First-principles data

At the r²SCAN level, Ni2In-type MnPtGa shows a mean net atomic charge of Mn from Bader analysis of 0.89 e, a mean net atomic charge of Pt from Bader analysis of -1.38 e and a mean net atomic charge of Ga from Bader analysis of 0.50 e.
According to r²SCAN+U+rVV10, SnVI4 (C2/m) has a mean combined spin moment of each V atom and the polarization it induces of 3 μ_B.
At the r²SCAN+rVV10 shifted to the HSE06 gap level, Tl2SnGeCl6 (Cm) shows a static refractive index n(0) of 2.04, a high-frequency relative permittivity of 4.18, a real part of the complex refractive index at 589 nm of 2.13, an optical birefringence (λ → ∞) of 0.053, a birefringence (λ = 589 nm) of 0.062 and a reciprocal dispersive power of 15.
According to r²SCAN, SrIrIn2 (Cmcm) has a single-crystal elastic constant C44 of 32.3 GPa, a single-crystal elastic constant C55 of 58.8 GPa and a single-crystal elastic constant C66 of 28.9 GPa.
According to r²SCAN+rVV10, Pd2Te3Se (C2/m) has a formation energy per atom of -0.3 eV atom⁻¹.
According to r²SCAN+rVV10, C16H15CdClN2O2S (P-1) has an effective mass of holes at 6° to the b-axis of 3.2 m₀, a mh* (9° from a) of 10 m₀ and a mh* (9° from c*) of 26 m₀.
According to r²SCAN, In3Ga4Ge2 (P-62m) has a 5s orbital population per In atom (occupied states) of 1.3, an EF-referenced center of mass of the occupied In 5s partial DOS of -4.26 eV, a 5p orbital population per In atom (occupied states) of 1.5, an EF-referenced center of mass of the occupied In 5p partial DOS of -4.52 eV, a 4s orbital population per Ga atom (occupied states) of 1.2 and an EF-referenced center of mass of the occupied Ga 4s partial DOS of -5.42 eV.
According to r²SCAN, RuPt (R-3m) has a plasma frequency of 7.74 eV, a root-mean-square Fermi velocity of 6.21 ×10⁵ m/s, a product of electrical resistivity ρ and carrier mean free path λ of 5.37 ×10⁻¹⁶ Ω m², a ħω_p,min of 4.86 eV, a maximum Drude plasma frequency of 8.83 eV and a ρ × λ (best axis) of 4.09 ×10⁻¹⁶ Ω m².
At the r²SCAN level, PZT 50/50 (R3m) shows a principal EFG component Vzz at the Zr site of 2.68 ×10²¹ V/m², an asymmetry parameter η of the Zr EFG tensor of 0.00, a magnitude of e²qQ/h at the Zr site of 11.4 MHz, a highest-frequency Zr NQR line of 3.42 MHz, a principal EFG component Vzz at the Ti site of 1.78 ×10²¹ V/m² and an asymmetry parameter η of the Ti EFG tensor of 0.00.
According to r²SCAN+rVV10, Y2SbBr2 (P-3m1) has a minimum Y–Br interatomic distance of 2.97 Å and a minimum Y–Sb interatomic distance of 2.99 Å.
According to r²SCAN, magnesium metaphosphate (C2/c) has a me* (DOS) of 0.51 m₀, a NC (300 K) of 9.2e+18 cm⁻³, a spacing of the two lowest CBs of 1.11 eV, a hole effective mass of 3.2 m₀, a DOS effective mass m*_DOS (holes) of 5.6 m₀ and an effective density of states in the valence band at 300 K of 3.3e+20 cm⁻³.
At the r²SCAN level, Pb2TmSbO6 (R-3) shows a me* (DOS) of 0.91 m₀, a NC (300 K) of 2.2e+19 cm⁻³, a spacing of the two lowest CBs of 1.19 eV, a hole effective mass of 1.2 m₀, a DOS effective mass m*_DOS (holes) of 3.2 m₀ and an effective density of states in the valence band at 300 K of 1.4e+20 cm⁻³.
At the r²SCAN+U level, BiMn2PtO8 (Cmmm) shows a magnetisation μ0M of 0.62 T and a spin polarization at EF of 100 %.
At the r²SCAN level, MnAu5Bi (P4/mmm) shows a magnetization M of 0.0 μB per atom.
At the r²SCAN level, Sc2PdGa9 (P4/mmm) shows a formation energy per atom of -0.4 eV atom⁻¹.
According to r²SCAN, lithium amidoborane (Pbca) has a r2SCAN gap without SOC of 4.75 eV.
According to r²SCAN, ZrSb (Cmcm) has a mean Bader basin volume V_Bader of Zr of 17.3 Å^3 and a mean Bader basin volume V_Bader of Sb of 30.2 Å^3.
According to r²SCAN, Pd8Pt (I4/mmm) has a single-crystal elastic constant C11 of 285 GPa, a single-crystal elastic constant C12 of 129 GPa, a single-crystal elastic constant C13 of 168 GPa, a single-crystal elastic constant C33 of 241 GPa, a single-crystal elastic constant C44 of 80.8 GPa and a single-crystal elastic constant C66 of 37.3 GPa.
At the r²SCAN+U+rVV10 level, V2O2(OH)3 (Cm) shows a calculated lowest direct bandgap of 1.40 eV.
According to r²SCAN shifted to the HSE06 gap, KCu(SO4)2 (P-1) has a calculated absorption onset relative to the band gap of 0.03 eV, a direct absorption onset at α = 10 μm⁻¹ of 2.24 eV, an α_dir(589 nm) of 0.00 per μm and a limiting efficiency of a 0.5-micrometre-thick solar cell based on the direct absorption spectrum of 19.2 %.
According to r²SCAN, Cu6AgGa6 (Immm) has a ρ × λ (worst axis) of 16.0 ×10⁻¹⁶ Ω m².
According to r²SCAN, Ru2Rh9Pt (P4/mmm) has a bulk modulus B0 of 290 GPa.
According to r²SCAN, Ba2Pt6ZnSn (C2/m) has a D(EF) of 0.27 per eV per atom.
According to r²SCAN+rVV10, K2Cu2ThTe4 (C2/m) has a principal EFG component Vzz at the K site of -0.55 ×10²¹ V/m², an asymmetry parameter η of the K EFG tensor of 0.18, a magnitude of e²qQ/h at the K site of 0.800 MHz, a highest-frequency K NQR line of 0.402 MHz, a principal EFG component Vzz at the Cu site of 1.61 ×10²¹ V/m² and an asymmetry parameter η of the Cu EFG tensor of 0.47.